HSE06 predicts that MnPdTeO₆ (0001) (P-31c) (a half layer of Mn termination above 3 O, from the bulk band edges) has a CBM depth below vacuum of 4.64 eV.

HSE06 gives the (10-12) surface of strontium aluminum oxide SrAl₁₂O₁₉ (P6₃/mmc) (a half layer of Al termination above AlO, from the bulk band edges) a CBM depth below vacuum of 0.46 eV.

HSE06 predicts that the (010) surface of barium strontium oxide BaSr₃O₄ (Cmmm) (Sr₂O₂ termination above BaSrO₂, from the bulk band edges) has a CBM depth below vacuum of 0.36 eV.

r2SCAN gives Tb₂CuGe₄O₁₂ (110) (P-1) (O termination above GeO, O and O, from the bulk band edges) (remark: 4f levels left out) a CBM depth below vacuum of 4.87 eV.

r2SCAN predicts that the (0001) surface of yttrium aluminum fluoride Y₂AlF₉ (P-3m1) (a half layer of F termination above Al, from the bulk band edges) has a CBM depth below vacuum of 3.44 eV.

r2SCAN gives the (100) surface of CuSnIrS4 (Imma) (ending in half a plane of Sn over S, from the bulk band edges) a CBM depth below vacuum of 4.30 eV.

r2SCAN gives the (001) surface of LaMoO4F (C2/m) (ending in O over Mo, from the bulk band edges) a CBM depth below vacuum of 4.70 eV.

HSE06 gives the (11-20) surface of La2MgVO6 (R-3) (ending in O over O and O, from the bulk band edges) a CBM depth below vacuum of 3.27 eV.

HSE06 predicts that the (11-20) surface of MgS (R3m) (ending in MgS over MgS, from the bulk band edges) has a CBM depth below vacuum of 2.70 eV.

HSE06 predicts that the (102) surface of zinc beryllium sulfide Zn₃BeS₄ (I-42m) (S termination above Zn₃BeS₂, from the bulk band edges) has a CBM depth below vacuum of 2.83 eV.

HSE06 gives the (110) surface of Cs3CdCl5 (I4/mcm) (ending in CsCl2 over Cs2Cd2Cl4, from the bulk band edges) a CBM depth below vacuum of 1.68 eV.

HSE06 gives the (001) surface of platinum selenide PtSe₂ (Pbca) (Se termination above Pt, from the bulk band edges) a CBM depth below vacuum of 3.93 eV.

r2SCAN+U predicts that Ni₂Te₃O₈ (100) (C2/c) (a half layer of O termination above a half layer of Te, a half layer of O and O, from the bulk band edges) has a CBM depth below vacuum of 2.31 eV.

HSE06 predicts that double perovskite NiMnIn₂O₆ (111) (3 O termination above O, from the bulk band edges) has a CBM depth below vacuum of 4.42 eV.

HSE06 gives Zn₄OS₃ (110) (P-43m) (Zn₂OS termination above Zn, from the bulk band edges) a CBM depth below vacuum of 3.98 eV.

HSE06 gives the (101) surface of SrCaMo2O8 (I-4m2) (ending in Ca over 2 O, from the bulk band edges) a CBM depth below vacuum of 2.13 eV.